According to LDA on rescaled PBEsol geometries, elemental rhodium (3 0 1) (Fm-3m, no. 225) (unreconstructed (100) vicinal) (remark: not checked against measurements) has a work function of 5.09 eV. In experiments on Rh (Fm-3m), the work function is 4.6 eV (photoelectric).